DFT results

With LAK ΔSCF on r²SCAN geometries, we obtain for a Zn atom (neighbours O at 1.97, 2.01, 2.06 and 2.08 Å; nearest metal Ga at 2.84 Å; 2.54 Å from the defect) at an O vacancy (charge +2; the missing O was bonded to 2 In and 2 Zn; nearest metals In at 2.4 Å, Zn at 2.4 Å, In at 2.4 Å, Zn at 2.5 Å and Zn at 3.2 Å) in a-InGaZnO$_4$ model prepared by cooling at 270 K/ps (remark: not checked against measurements; a learned potential made the glass; without the cell's charged background, about 0.2 eV higher per unit of positive charge) a core-level Zn 2p binding-energy shift (relative to its element's mean in the defect-free film) of 0.86 eV.